DFT results

* CuPtW (100) [P4/nmm], 4.1 Å film: r2SCAN meta-GGA density of states within about 0.2 eV of the Fermi level 0.726 states/eV per atom
* Cu4Au4Ge [I4/mmm]: rev-vdW-DF2 density of states within about 0.2 eV of the Fermi level 0.313 states/eV per atom
* NiMoB2, slab model of the (001) surface, about 13 Å thick (on the ordered crystal's own axes), with Co for the outermost Ni: HSE12 density of states within about 0.2 eV of the Fermi level 0.213 states/eV per atom, spin polarisation near the Fermi level 0.73 %, largest spin moment on one atom 1.741 μB
* PtLa (110) [Fm-3m], 4.2 Å film: vdW-DF-cx density of states within about 0.2 eV of the Fermi level 0.929 states/eV per atom
* SrRh2B2 [Fddd]: DFT (PBEsol) density of states within about 0.2 eV of the Fermi level 0.199 states/eV per atom
* Ga6CuPd5 (010) [Cmmm], 13.0 Å film: HSE06 hybrid DFT density of states within about 0.2 eV of the Fermi level 0.266 states/eV per atom
* AlY (110) [Pm-3m], 10.1 Å film: HSEsol density of states within about 0.2 eV of the Fermi level 0.397 states/eV per atom
* epsilon-SnCu3 [Pmmn]: HSE06 hybrid DFT density of states within about 0.2 eV of the Fermi level 0.217 states/eV per atom
* Ni5Pt4, slab model of the (100) surface, about 8 Å thick ({110} on the underlying cubic axes), with Co for the outermost Ni: HSE06 hybrid DFT (remark: doubtful: the cells may be in different spin or electronic states, so their differences needn't come from the stated change) density of states within about 0.2 eV of the Fermi level 0.273 states/eV per atom, spin polarisation near the Fermi level -9.91 %, largest spin moment on one atom 2.337 μB
* NbCoP [Pnma], (100) surface, 12.1 Å film: DFT (PBEsol) density of states within about 0.2 eV of the Fermi level 0.918 states/eV per atom
* Rh2Ti2La (100) [I4/mmm], 8.5 Å film: r2SCAN meta-GGA density of states within about 0.2 eV of the Fermi level 1.293 states/eV per atom
* CaRuSn [P4/nmm], (100) surface, 11.3 Å film: r2SCAN meta-GGA density of states within about 0.2 eV of the Fermi level 0.541 states/eV per atom
* MoNb2Zr (110) [P4/mmm], 9.1 Å film: DFT (PBEsol) density of states within about 0.2 eV of the Fermi level 1.056 states/eV per atom
* Zn7Cu2La3 (100) [C2/m], 4.4 Å film: HSE12s density of states within about 0.2 eV of the Fermi level 0.814 states/eV per atom
* Ta3TiC4 [I4/mmm]: TM density of states within about 0.2 eV of the Fermi level 0.308 states/eV per atom
* In2Zr (001) [I41/amd], 20.3 Å film: MVS density of states within about 0.2 eV of the Fermi level 0.352 states/eV per atom